Relaxed structures from a DFT study of interstitial Cl near the interface of amorphous Al2O3 on amorphous InGa3Zn2O8

They can include metastable forms and reference structures, such as a clean host or a free molecule. Learned potentials proposed many of the starting structures, and made any amorphous part.

A periodic cell (Al104ClGa60In20O316Zn40, charge -1), relaxed in HSE06:
541
Lattice="11 11 0 -11 11 0 0 0 25.3497" pbc="T T T"
Ga -2.831 14.594 0.048
O -3.062 9.436 0.147
Ga -2.646 3.942 0.212
O 7.849 9.337 0.228
O 0.291 9.891 0.281
O 0.266 20.925 0.275
In 2.492 3.874 0.398
Zn 3.591 11.605 0.639
In 2.697 14.975 0.582
O 3.845 16.694 0.604
O 5.585 7.152 0.658
O -5.249 7.371 0.736
Zn -3.402 11.322 0.743
Zn 7.472 11.284 0.686
Zn -7.41 11.659 0.662
Ga -5.363 5.437 0.866
Ga -1.394 9.09 0.918
Ga -1.427 20.06 0.939
Ga 3.443 7.306 0.959
Ga -7.487 7.491 0.959
Ga -5.46 16.209 0.951
O 3.676 5.434 1.064
O 5.803 14.202 1.147
Cl -2.454 16.757 1.085
O -2.05 5.498 1.151
In -0.017 6.18 1.233
O 1.515 7.692 1.159
O -5.19 14.172 1.155
O 1.572 18.799 1.17
O -2.014 2.875 1.583
O 3 13.175 1.628
O -2.186 13.856 1.569
Zn -0.194 13.876 1.573
In 0.278 17.217 1.599
O 0.341 0.99 1.73
Zn -0.08 2.88 1.666
O 3.288 10.045 1.713
O -7.672 10.058 1.702
O 0.308 12.003 1.738
O -8.012 13.285 1.657
Zn 1.443 9.649 1.894
Zn -9.558 9.844 1.873
O 8.964 10.534 2.147
O -2.012 10.513 2.167
O -4.656 11.405 2.214
O 6.245 11.397 2.197
O 0.777 4.468 2.329
O -1.105 7.804 2.317
O -1.086 18.828 2.41
Ga -4.837 13.163 2.63
Ga 6.004 13.163 2.6
O 2.443 15.703 2.595
O 3.913 7.779 2.735
O -0.215 15.432 2.737
O -5.197 5.489 2.763
Zn -2.649 6.456 2.771
O -7.055 7.781 2.796
O -5.09 16.498 2.795
O 7.181 8.094 3.099
Ga -0.698 11.372 3.149
Ga 10.259 11.408 3.132
O -3.744 7.982 3.161
Zn -2.349 3.712 3.255
Ga 5.59 7.269 3.298
Zn -2.179 14.825 3.288
Zn -2.576 17.709 3.337
Ga -5.37 7.242 3.413
Ga -7.148 9.805 3.44
Ga 3.836 9.886 3.439
Ga -8.119 13.014 3.445
Ga 2.801 13.027 3.424
In -3.73 9.998 3.499
In 7.24 10.097 3.499
Zn 4.199 15.63 3.462
O 0.384 9.822 3.589
O 0.411 20.915 3.605
O -6.297 13.542 3.85
O 4.613 13.618 3.829
O 0.943 17.73 3.778
O 0.928 6.709 3.887
O 7.284 13.463 3.893
O -3.631 13.561 3.95
Ga -0.29 8.078 3.97
Zn -6.234 15.575 3.961
Ga 1.192 15.662 3.989
Ga -0.178 19.178 4.011
Ga 1.268 4.798 4.08
O -8.111 11.33 4.073
O 2.848 11.353 4.093
O -0.997 1.862 4.27
O -2.289 5.269 4.294
Zn 2.783 7.132 4.273
O -0.961 12.778 4.332
O -5.599 9.785 4.4
O 5.382 9.788 4.401
Zn 2.776 18.06 4.353
O -2.406 16.296 4.516
O 1.807 2.944 4.567
O 1.753 13.902 4.625
O 3.09 5.219 4.7
O -8.068 8.884 5.016
O 2.934 8.91 4.992
O -2.409 10.673 4.979
O 8.619 10.707 4.958
O 5.133 7.229 5.134
Zn -9.346 10.391 5.148
Zn 1.599 10.355 5.111
O 3.239 16.299 5.061
O -5.758 7.27 5.228
Ga -2.679 12.545 5.198
Ga 8.282 12.56 5.193
Ga 5.448 13.553 5.519
Ga -5.545 13.457 5.585
O -0.975 19.033 5.623
O -0.951 8.037 5.651
O 6.017 15.243 5.747
O -5.142 15.255 5.693
O 0.53 4.675 5.824
O 0.528 15.709 5.789
Zn -0.305 2.89 5.887
Ga 4.578 8.848 5.948
Zn -0.264 13.897 5.871
Ga -6.415 8.833 5.99
O 6.593 12.187 6.038
O -4.362 12.171 6.09
In -3.169 5.018 6.221
Zn 4.828 16.749 6.328
Zn 4.777 5.897 6.418
In -3.245 15.93 6.393
O -2.228 2.839 6.504
In 2.439 3.852 6.531
O -2.223 13.84 6.531
Zn -0.226 6.338 6.59
In 2.448 14.934 6.553
Zn -0.272 17.309 6.583
In -1.895 9.581 6.724
In 9.13 9.615 6.717
O 0.62 10.322 6.716
O 4.027 13.464 6.73
O 0.58 21.291 6.691
O -6.98 13.416 6.756
O -6.489 10.442 6.99
O 4.502 10.437 6.97
O 7.098 9.23 7.229
O -3.907 9.206 7.27
Ga -4.719 10.831 7.338
Ga 6.269 10.857 7.284
O 0.963 2.458 7.468
O -1.781 5.727 7.482
O 1.342 7.08 7.48
O 0.964 13.51 7.486
O 1.317 18.055 7.481
O -1.796 16.745 7.551
O -4.702 6.061 7.674
Zn 1.543 11.653 7.734
O -4.718 17.068 7.662
O 3.629 5.087 7.753
O 4.22 8.05 7.765
O -6.828 8.079 7.825
Ga 0.868 8.774 7.79
Zn -9.518 11.575 7.827
Ga 0.857 19.745 7.788
O 3.677 16.072 7.855
O -2.091 11.26 8.118
O 8.913 11.289 8.106
Ga 4.444 12.95 8.432
O -0.875 8.841 8.475
Ga -6.549 12.927 8.47
In -2.941 13.188 8.493
In 8.029 13.232 8.467
O -0.888 19.834 8.469
Zn 2.882 6.721 8.709
Ga -7.15 9.798 8.69
Ga 3.862 9.79 8.656
O -4.869 12.157 8.687
O 6.125 12.159 8.656
Zn 2.889 17.695 8.701
In -4.847 7.833 8.792
In 6.181 7.868 8.777
O 2.053 9.503 8.942
O -8.997 9.589 8.904
O 3.158 11.742 8.874
O -7.836 11.751 8.935
O -3.88 15.003 8.911
Ga -5.577 15.854 8.923
Ga 5.416 15.857 8.92
O -3.892 4.002 9.069
Ga 0.363 2.754 9.231
Zn -2.251 5.139 9.24
Ga 0.373 13.744 9.251
Zn -2.182 16.098 9.296
O -1.362 3.221 9.531
O -1.355 14.216 9.573
O 0.261 0.899 9.747
O -5.545 9.7 9.666
O 5.447 9.699 9.652
O -6.491 14.308 9.673
O 4.518 14.27 9.695
O 1.615 3.963 9.848
Ga -1.39 10.955 9.829
Ga 9.596 10.966 9.818
O 0.262 11.893 9.755
Ga -1.506 7.922 9.923
O 1.598 14.959 9.889
Ga -1.508 18.916 9.92
O -6.118 6.314 10.008
O 4.854 6.309 9.969
O -3.226 7.346 9.997
O -3.235 18.361 9.992
O -0.951 6.243 10.376
Zn 1.94 11.046 10.354
Zn -9.069 11.079 10.408
Zn 6.277 11.256 10.54
O -0.975 17.25 10.456
O 2.109 6.928 10.648
Zn -4.702 11.232 10.565
O -2.786 12.018 10.586
O 8.203 12.015 10.581
O 2.066 17.93 10.629
Ga 3.089 3.361 10.838
Ga 3.096 14.349 10.839
O -1.196 9.479 11.006
O -1.202 20.486 10.995
In 0.733 5.428 11.169
In 0.726 16.405 11.22
O -8.032 9.804 11.36
O 2.981 9.809 11.362
O 2.456 12.75 11.526
O -8.543 12.78 11.567
In -1.87 2.601 11.664
Zn -3.151 6.323 11.747
In -1.836 13.592 11.709
Zn -3.139 17.325 11.748
Ga 4.448 6.373 11.77
Ga 4.467 17.357 11.794
Ga 2.207 8.29 11.921
Ga 2.201 19.271 11.905
O -0.036 3.559 11.989
O 3.568 4.676 12.052
O -5.663 12.011 12.081
O 5.335 12.02 12.075
O -0.025 14.554 12.091
O -2.83 15.443 12.133
O 3.565 15.668 12.06
O -2.793 4.459 12.167
O 6.087 6.905 12.425
O -4.903 6.892 12.464
Zn 3.684 11.167 12.535
Zn -7.298 11.135 12.554
O -0.685 1.114 12.847
O -0.695 12.057 12.834
Ga 1.082 12.537 12.8
Ga -1.137 20.098 12.847
Ga 1.101 1.553 12.854
Ga -1.132 9.104 12.863
O 3.507 7.466 12.993
O -2.483 7.844 12.989
O 0.639 8.323 13.015
O 3.505 18.466 12.989
O -2.492 18.845 12.982
O 0.637 19.331 13.008
O 0.625 5.648 13.292
O 0.68 16.649 13.317
Ga -4.794 12.846 13.426
Ga 6.198 12.855 13.421
O 1.983 11.065 13.529
Ga -4.239 8.235 13.572
Ga 6.748 8.24 13.55
O -9 11.079 13.55
O -2.954 13.101 13.63
O 8.039 13.112 13.628
Al 0.058 4.059 13.701
O -4.995 14.654 13.705
O 5.998 14.662 13.705
Al -3.176 4.088 13.848
Zn 4.139 4.147 13.779
O -4.424 10.026 13.809
O 6.575 10.031 13.797
Al -3.168 15.09 13.832
Zn 4.121 15.132 13.788
Al 0.158 15.066 13.855
O 1.38 13.796 14.046
O 1.296 2.872 14.085
Al 0.716 7.054 14.291
Al 0.73 18.07 14.29
O 9.722 10.03 14.43
O -1.273 10.021 14.455
O -1.448 4.035 14.612
Ga -1.539 11.94 14.592
Ga 9.455 11.95 14.588
O -1.462 15.032 14.599
O -3.488 5.599 14.816
Al -7.236 7.504 14.833
Al 3.762 7.499 14.835
O -3.487 16.606 14.799
O 4.234 5.709 15.033
O 4.217 16.708 15.032
O -5.21 7.609 15.12
O 5.798 7.614 15.107
O -7.587 9.302 15.113
O 3.405 9.302 15.101
O -5.465 12.351 15.13
O 5.533 12.357 15.132
Al -8.947 10.476 15.183
Al 2.046 10.479 15.158
O 2.114 6.784 15.27
Al -4.505 10.834 15.342
Al 6.497 10.84 15.327
O 2.115 17.82 15.292
O -0.648 18.287 15.33
O -0.646 7.28 15.35
O 3.327 3.436 15.504
O 3.323 14.436 15.528
Al -5.109 5.791 15.642
Al -5.097 16.793 15.638
Al -2.211 6.495 15.749
Al -2.204 17.493 15.73
Al 1.509 13.521 15.821
O -0.439 1.912 15.897
Al 1.473 2.526 15.855
Al 2.587 5.128 15.89
O -2.912 11.378 15.92
O 8.088 11.376 15.915
O -0.425 12.92 15.878
O 0.849 15.302 15.872
Al 2.553 16.137 15.869
Al -1.021 20 15.929
Al -1.011 8.996 15.959
O 0.721 9.657 16.041
O -8.682 11.98 16.048
O 0.701 20.661 16.041
O 0.892 4.289 16.127
O -2.699 8.217 16.107
O 2.33 11.965 16.058
O -2.695 19.217 16.095
Al -6.17 13.701 16.166
Al 4.828 13.701 16.179
Al -1.133 3.571 16.401
Al -1.135 14.575 16.383
O -5.224 9.793 16.54
O 5.782 9.802 16.529
O -5.134 15.127 16.493
O 5.854 15.13 16.498
Al 6.636 8.215 16.744
Al 4.117 9.361 16.742
Al -4.366 8.21 16.761
Al -6.887 9.347 16.77
O -1.953 5.183 16.942
O -1.947 16.191 16.934
O -2.845 2.876 16.954
O -6.899 7.635 17.033
O 4.107 7.65 17.008
O -2.83 13.876 16.963
O -4.25 6.369 17.187
O -4.247 17.374 17.184
Al -3.619 4.425 17.368
Al -3.607 15.425 17.363
Al -2.954 12.214 17.485
Al 8.046 12.216 17.479
O 2.713 5.317 17.629
O -8.076 10.207 17.612
O 2.958 10.205 17.637
O 2.646 16.298 17.616
O -6.606 12.941 17.653
O 4.394 12.949 17.672
O 1.626 2.536 17.81
Al 1.215 9.632 17.771
O 1.636 13.588 17.778
Al 1.185 20.624 17.776
Al -8.238 12.033 17.913
Al 2.769 12.035 17.914
O -0.72 9.128 18.087
O -0.729 20.114 18.114
O -0.612 3.468 18.215
Al 1.247 4.355 18.216
Al 2.948 6.989 18.151
O 1.487 7.967 18.232
O -0.583 14.49 18.201
Al 2.924 17.969 18.154
O 1.478 18.963 18.238
O -4.37 11.603 18.338
O 6.623 11.618 18.335
Al 1.275 15.348 18.363
Al 0.01 1.81 18.544
O -4.078 8.517 18.489
O 6.937 8.535 18.471
O -1.528 11.843 18.462
O 9.448 11.823 18.476
Al 0.025 12.828 18.534
O 0.198 5.749 18.556
O -10.039 11.203 18.596
O 0.994 11.235 18.571
O 0.207 16.744 18.587
Al -3.664 6.82 18.948
Al -0.161 7.442 18.948
Al -3.656 17.838 18.938
Al -1.442 5.066 18.952
Al -1.437 16.066 18.973
Al -0.16 18.443 18.968
O -3.402 4.782 19.09
O -1.919 6.872 19.093
O -3.387 15.778 19.085
O -1.914 17.864 19.113
Al -5.771 12.526 19.189
Al 5.223 12.546 19.216
Al -1.424 10.278 19.314
Al 9.553 10.26 19.335
Al -4.541 10.021 19.444
Al 6.465 10.056 19.399
O -6.243 9.36 19.576
O 4.802 9.356 19.618
O -7.511 11.925 19.648
O 3.482 11.928 19.667
O 3.553 6.816 19.778
O 3.536 17.787 19.779
O 1.928 4.27 20.024
O -4.972 6.423 20.086
O 6.046 6.433 20.079
O -4.941 13.895 20.099
O 6.044 13.906 20.137
O 1.944 15.28 20.105
O -2.909 10.133 20.191
O 8.06 10.095 20.212
O 0.531 1.889 20.26
O 0.571 12.926 20.252
Al -9.95 11.151 20.482
Al 1.101 11.174 20.458
Al -4.77 15.686 20.491
Al 6.222 15.69 20.531
Al -6.028 7.836 20.574
Al 4.993 7.834 20.615
O -8.835 9.746 20.584
O 2.185 9.74 20.564
O -5.205 11.447 20.616
O 5.802 11.457 20.62
O -1.123 4.703 20.673
O 0.284 7.489 20.665
O -0.442 10.336 20.738
Al -7.158 10.456 20.653
Al 3.862 10.453 20.668
O -1.087 15.687 20.699
O 0.295 18.483 20.681
Al 3.018 5.483 20.775
O -0.486 21.315 20.777
Al 3.031 16.505 20.855
Al 1.373 3.056 21.198
O 4.442 4.568 21.333
Al 1.371 14.059 21.283
O -4.639 8.667 21.407
Al -4.341 12.812 21.443
O 4.45 15.592 21.415
Al 0.151 5.815 21.521
Al 1.824 8.146 21.508
O 6.342 8.621 21.546
Al 6.658 12.806 21.481
Al 1.811 19.165 21.54
Al 0.157 16.835 21.571
O -7.309 8.245 21.844
Al -3.267 9.573 21.832
O 1.908 6.251 21.906
O 3.682 8.242 21.86
Al 7.709 9.576 21.872
O -3.72 4.887 22.016
O -2.666 13.335 21.953
O 8.332 13.348 21.963
O -3.728 15.864 21.987
O 1.912 17.281 21.968
Al -2.045 4.206 22.13
Al -2.046 15.215 22.139
O 1.109 11.402 22.248
O -8.261 13.431 22.189
O 2.767 13.442 22.235
O -9.927 11.389 22.277
O 0.511 3.992 22.383
O -7.024 10.944 22.454
O 4 10.933 22.469
O 0.55 15.03 22.483
O -1.788 9.048 22.647
Al -0.262 10.17 22.551
Al -6.819 14.359 22.596
Al -0.303 21.175 22.593
Al 4.211 14.364 22.672
O -1.824 20.06 22.723
O -1.102 6.029 22.765
O -3.796 11.085 22.789
O 7.198 11.101 22.827
O -5.337 13.403 22.798
O 5.707 13.434 22.844
O -1.112 17.061 22.781
O 0.909 8.819 23.017
Al -8.455 11.828 23.024
Al 2.568 11.826 23.032
O 0.883 19.828 23.035
O 5.063 6.393 23.328
Al -4.315 5.826 23.401
O -5.863 6.49 23.358
Al -2.47 12.267 23.378
Al -4.376 16.755 23.382
Al -1.625 7.49 23.508
Al 4.283 7.909 23.454
Al -6.704 7.976 23.452
Al 5.47 10.783 23.485
Al -5.541 10.861 23.456
Al 8.518 12.374 23.46
Al -1.665 18.486 23.573
O -0.978 11.416 23.818
O -1.687 3.766 23.924
O 10.015 11.489 23.865
O -1.702 14.816 23.919
O -3.31 7.184 23.953
O -5.482 9.194 24.032
O -3.369 18.104 23.969
Al 0.075 3.983 24.05
O 5.47 9.122 24.104
Al 0.069 14.988 24.156
O -6.973 14.431 24.357
O 4.092 14.395 24.424
O 2.962 8.014 24.613
O -8.017 8.178 24.608
O 2.137 11.536 24.672
O -8.86 11.577 24.685
Al -5.345 13.594 24.714
O -4.418 15.491 24.695
O -4.255 4.702 24.82
Al 1.136 8.384 24.764
O -3.43 12.85 24.772
Al 5.732 13.537 24.776
Al 1.119 19.433 24.789
O 5.201 11.794 24.896
O -5.846 11.86 24.874
O 7.569 12.91 24.857
O 0.955 5.157 24.999
O -0.647 7.713 24.97
Al 6.649 8.167 25.036
Al -4.282 8.288 24.977
O -0.659 18.731 25.02
O 0.549 2.61 25.062
O 0.406 13.527 25.051
Al 0.422 0.769 25.2
Al 0.438 11.733 25.221
O 0.9 16.042 25.307
